1. monoclinic ZrO2 (P21/c), Se on O's site, on the O site with 4 Zr neighbours at a mean 2.21 Å, net spin 1 μB at charge +5 and 0 μB at charge +4: r2SCAN meta-GGA (remark: it has rearranged away from the named sites; one charge is never the lowest (negative U); an unsure charge correction; one charge would lose its carrier to a band) mass-weighted structural difference ΔQ = (Σ m<sub>i</sub> ΔR_i²)^½ between charge states +5 and +4 1.91 amu^½ Å, peak atomic displacement for the +5/+4 charge-state pair 0.11 angstrom
2. AsGa, Ta<sub>Ga</sub>, overall spin moment 0 μB when the defect charge is +2, 1 μB when it is +1: HSE06 hybrid DFT mass-weighted structural difference ΔQ = (Σ m<sub>i</sub> ΔR_i²)^½ between charge states +2 and +1 1.37 amu^½ Å, peak atomic displacement for the +2/+1 charge-state pair 0.04 angstrom
3. bixbyite In<sub>2</sub>O<sub>3</sub> (Ia-3, no. 206), C<sub>O</sub>, overall spin moment 1 μB when the defect charge is +3, 0 μB when it is +2: HSE06 hybrid DFT (remark: it has rearranged away from the named sites; a lower state was found; one charge is never the lowest (negative U)) mass-weighted structural difference ΔQ = (Σ m<sub>i</sub> ΔR_i²)^½ between charge states +3 and +2 7.04 amu^½ Å, peak atomic displacement for the +3/+2 charge-state pair 0.58 angstrom
4. anatase (O<sub>2</sub>Ti), N<sub>O</sub>, total spin moment of 0 μB in the +1 charge state and 1 μB in the 0 charge state, with a metastable structure in the +1 charge state: r2SCAN meta-GGA (remark: one charge is never the lowest (negative U); a lower electronic state was found) mass-weighted structural difference ΔQ = (Σ m<sub>i</sub> ΔR_i²)^½ between charge states +1 and 0 1.52 amu^½ Å, peak atomic displacement for the +1/0 charge-state pair 0.13 angstrom
5. AlN, Sb<sub>N</sub>, overall spin moment 1 μB when the defect charge is +1, 0 μB when it is 0: DD-r2SCAN mass-weighted structural difference ΔQ = (Σ m<sub>i</sub> ΔR_i²)^½ between charge states +1 and 0 1.54 amu^½ Å, peak atomic displacement for the +1/0 charge-state pair 0.20 angstrom
6. HfSiO4 (I41/amd), Mn on Hf's site, net spin 5 μB at charge +2 and 4 μB at charge +1: r2SCAN meta-GGA (remark: the spin is unsure; one charge would lose its carrier to a band) mass-weighted structural difference ΔQ = (Σ m<sub>i</sub> ΔR_i²)^½ between charge states +2 and +1 4.05 amu^½ Å, peak atomic displacement for the +2/+1 charge-state pair 0.63 angstrom
7. rutile GeO<sub>2</sub>, As<sub>Ge</sub>, overall spin moment 1 μB when the defect charge is 0, 0 μB when it is -1: r2SCAN meta-GGA (remark: one charge is never the lowest (negative U); one charge would lose its carrier to a band) mass-weighted structural difference ΔQ = (Σ m<sub>i</sub> ΔR_i²)^½ between charge states 0 and -1 1.33 amu^½ Å, peak atomic displacement for the 0/-1 charge-state pair 0.11 angstrom
8. sinoite (N<sub>2</sub>OSi<sub>2</sub>), Fe<sub>Si</sub>, overall spin moment 4 μB when the defect charge is 0, 5 μB when it is -1: DD-r2SCAN mass-weighted structural difference ΔQ = (Σ m<sub>i</sub> ΔR_i²)^½ between charge states 0 and -1 1.14 amu^½ Å, peak atomic displacement for the 0/-1 charge-state pair 0.10 angstrom
9. Si, In<sub>Si</sub>–Sn<sub>Si</sub> center, overall spin moment 1 μB when the defect charge is 0, 0 μB when it is -1: r2SCAN meta-GGA (remark: the pair isn't bound at some charges) mass-weighted structural difference ΔQ = (Σ m<sub>i</sub> ΔR_i²)^½ between charge states 0 and -1 1.28 amu^½ Å, peak atomic displacement for the 0/-1 charge-state pair 0.06 angstrom
10. monoclinic HfO<sub>2</sub>, La<sub>Hf</sub>–Cu<sub>i</sub> center, overall spin moment 1 μB when the defect charge is +1, 0 μB when it is 0: DD-r2SCAN mass-weighted structural difference ΔQ = (Σ m<sub>i</sub> ΔR_i²)^½ between charge states +1 and 0 6.49 amu^½ Å, peak atomic displacement for the +1/0 charge-state pair 0.66 angstrom
11. monoclinic Ga<sub>2</sub>O<sub>3</sub>, Os<sub>Ga</sub>, 6-coordinate Ga site, mean Ga–O bond length 2.00 Å, spin-only moments 3 μB (charge +2) and 2 μB (charge +1): HISS mass-weighted structural difference ΔQ = (Σ m<sub>i</sub> ΔR_i²)^½ between charge states +2 and +1 1.53 amu^½ Å, peak atomic displacement for the +2/+1 charge-state pair 0.10 angstrom
12. interstitial O near the interface of amorphous ZrO2 on amorphous Al2O3, 5.3 Å into the amorphous ZrO2 from interface 1, bonded to 3 Zr at charge +2, bonded to 3 Zr at charge -2: HSE06 hybrid DFT (remark: one site in one model; the glass itself may hold the carrier; the defect moves or rebonds away from this site; not converged with the cell's size; its depth differs with its charge; this method missed its lab check; includes rebonding) mass-weighted atomic displacement on charge capture or emission, ΔQ (+2/0) 16.8 amu^½ Å
13. interstitial O near a-SiO<sub>2</sub> on a-InGaZnO<sub>4</sub>, model 2, on the a-InGaZnO<sub>4</sub> side, 5.2 Å from interface 2, bonds: 1 O at charge +2, 1 Si and 2 Zn at charge -2: HSE06 hybrid DFT (remark: one site in one model; a metastable level; the glass itself may hold the carrier; the defect moves or rebonds away from this site; its depth differs with its charge; this method missed its lab check; includes rebonding) mass-weighted atomic displacement on charge capture or emission, ΔQ (0/-1) 21.8 amu^½ Å
14. H_i near the interface of nitrided SiO<sub>2</sub> with polar-face 4H-SiC, SiO<sub>2</sub>/C-face 4H-SiC(000-1) after nitridation, within the amorphous SiO<sub>2</sub> layer 0.2 Å from interface 2, q = +1: bound to 1 N, q = -1: bound to 1 C: HSE06 hybrid DFT (remark: one site in one model; a metastable level; includes a wider rearrangement of the stack; its rebonding leaves an atom further out short of a bond; this method missed its lab check; includes rebonding) mass-weighted atomic displacement on charge capture or emission, ΔQ (+1/0) 11.7 amu^½ Å
15. low quartz (O<sub>2</sub>Si), Ge<sub>Si</sub>–V<sub>O</sub> center, overall spin moment 1 μB when the defect charge is -1, 0 μB when it is -2: HSE06 hybrid DFT (remark: the same atoms are lower as another defect) mass-weighted structural difference ΔQ = (Σ m<sub>i</sub> ΔR_i²)^½ between charge states -1 and -2 4.15 amu^½ Å, peak atomic displacement for the -1/-2 charge-state pair 0.41 angstrom
16. beta-Si3N4 (P63/m), C on Si's site next to Ge on Si's site, net spin 1 μB at charge -1 and 0 μB at charge -2: r2SCAN meta-GGA mass-weighted structural difference ΔQ = (Σ m<sub>i</sub> ΔR_i²)^½ between charge states -1 and -2 2.30 amu^½ Å, peak atomic displacement for the -1/-2 charge-state pair 0.40 angstrom
17. N-on-O substitutional defect near the amorphous Al<sub>2</sub>O<sub>3</sub>/amorphous In<sub>3</sub>GaZn<sub>2</sub>O<sub>8</sub> heterointerface, z = 6.9 Å into a-In<sub>3</sub>GaZn<sub>2</sub>O<sub>8</sub> (z = 0 at interface 1), bonding neighbors: 1 Ga, 1 In, 2 Zn: HSE06 hybrid DFT (remark: one site in one model; the glass itself may hold the carrier; includes a wider rearrangement of the stack; not converged with the cell's size; this method missed its lab check; includes rebonding) mass-weighted atomic displacement on charge capture or emission, ΔQ (+5/+3) 21.7 amu^½ Å
18. diamond-cubic Ge (Fd-3m), Al on Ge's site next to N on Ge's site, net spin 1 μB at charge -1 and 0 μB at charge -2: r2SCAN meta-GGA (remark: one charge is never the lowest (negative U)) mass-weighted structural difference ΔQ = (Σ m<sub>i</sub> ΔR_i²)^½ between charge states -1 and -2 3.38 amu^½ Å, peak atomic displacement for the -1/-2 charge-state pair 0.39 angstrom
19. CdTe, Pd<sub>Cd</sub>, overall spin moment 2 μB when the defect charge is 0, 1 μB when it is -1: HISS mass-weighted structural difference ΔQ = (Σ m<sub>i</sub> ΔR_i²)^½ between charge states 0 and -1 4.73 amu^½ Å, peak atomic displacement for the 0/-1 charge-state pair 0.15 angstrom
20. O interstitial near the amorphous Al<sub>2</sub>O<sub>3</sub>/amorphous InGaZn<sub>4</sub>O<sub>7</sub> interface, 4.3 Å into the amorphous InGaZn4O7 from interface 1, bonded to 1 Ga + 1 In + 2 Zn at charge 0, bonded to 2 Al + 1 In + 1 Zn at charge -2: HSE06 hybrid DFT (remark: one site in one model; a metastable level; the glass itself may hold the carrier; the defect moves or rebonds away from this site; its depth differs with its charge; this method missed its lab check; includes rebonding) mass-weighted atomic displacement on charge capture or emission, ΔQ (0/-1) 22.6 amu^½ Å